First-principles data

| compound | symmetry | case | theory | result |
|---|---|---|---|---|
| Nb1 S4 Ti1 | Cmmm | - | MACE-MPA-0 (machine-learned potential) | bulk modulus 79 GPa |
| Mo1 S2 Te2 W1 | P3m1 | -3% biaxial strain in the (0001) plane, other dimensions held | PBE+D3(BJ) | strain energy Es 28.73 meV per atom; ⟨σ∥⟩ (tension positive) -7.689 GPa |